With HSE06 hybrid DFT, we obtain for F on O's site in a stack of amorphous HfO2 between TiN(001) electrodes with 5.2 more O per nm² (1.9 Å from the electrode's outer plane at interface 1, at a site bonded to 1 Hf + 1 Ti, 8.6×10¹³ per cm²) (remark: one site in one model; not checked against measurements) an E_form (E_F = electrode Fermi level, μ referenced to molecular F2 and O2) of -1.11 eV.